## Y2O2(SO4) (space group C2/c, #15)
DFT-r2SCAN results
density: 4.79 g/cm^3
ΔE vs. competing phases: -56 meV/atom
energy of cohesion: 6.09 eV per atom

## PbInBr3 (space group Cmcm)
DFT-HSE06 results
calculated smallest valence-to-conduction band separation at the same k-point: 2.60 eV

## Pr2Sm2O4Se3 (space group Amm2, #38)
DFT-HSE06 results
E_form: -2.90 eV per atom

## NbSe2Br2(001) slab (space group P-1, #2)
HSE06, with the vacuum from r²SCAN+rVV10 results
HSE06 ionization potential: 5.56 eV
depth of the HSE06 conduction band edge below the vacuum level at the most stable surface: 3.79 eV

## Nd3Sc4Mg13 (space group P4mm, #99), H at an interstitial site
DFT-r2SCAN results
remark: 4f moments left out
H–host binding energy for a single guest atom: 1.15 eV
volume occupied by a single inserted H atom: 0.6 Å3
change in total magnetization of the cell upon insertion of one H atom: -0.35 μ_B

## NaGaIBr (space group Cmcm, #63)
r²SCAN+rVV10 results
density: 4.20 g/cm^3
energy of cohesion: 2.76 eV per atom

## GaN, doped with 10^16.4 cm⁻³ Mg, grown at 1000 °C with anion share 1
r²SCAN results
EF (T = 300 K): 0.234 eV
acceptor ionisation energy: 0.218 eV

## Cu2MgO4 (space group P-1, #2)
r²SCAN+rVV10 results
density: 4.75 g/cm^3
energy of cohesion: 4.34 eV per atom

## BaLu2NiO5 (space group P4/mbm, #127)
DFT-HSE06 results
calculated energy gap: 4.28 eV

## PbI2 (space group R3m, #160)
DFT-HSE06 results
calculated energy gap: 2.90 eV
experiment: PbI2 (P-3m1): band gap 2.3 eV

## LaCu2Ge2 (space group I4/mmm, #139)
DFT-r2SCAN results
density: 7.55 g/cm^3
ΔE vs. competing phases: -60 meV/atom
energy of cohesion: 4.50 eV per atom
DOS(EF): 0.28 per eV per atom

## Ni3OsP2 (space group P-4m2), (110) surface
RPBE results
ΔE_N (RPBE): -0.58 eV

## LiPbBr3 (space group R3c, #161)
G0W0 with the Bethe-Salpeter equation (from r²SCAN) results
remark: estimated for the indirect exciton, with the direct one at 4.64 eV
calculated optical gap E_opt from G_0W_0 plus the Bethe-Salpeter equation: 4.53 eV

## AcGaGe (space group P3m1, #156)
DFT-r2SCAN results
density: 7.90 g/cm^3
ΔE vs. competing phases: -21 meV/atom
energy of cohesion: 4.20 eV per atom
DOS(EF): 0.17 per eV per atom

## 4H-SiC, doped with 10^20.1 cm⁻³ Al, grown at 2200 °C with anion share 1
r²SCAN results
log10 of the hole concentration in cm⁻³: 19.57
log₁₀ of the charge carried by compensating defects in e per cm³: 15.42
supersaturation (μ − μ_sat): -0.588 eV

## SnO, doped with 10^19.05 cm⁻³ Na, grown at 545 °C with anion share 1
HSE (33% exact exchange) defect energies in mass action results
remark: in holes, at the solubility limit
base-10 logarithm of the doping limit per cm³: 19.20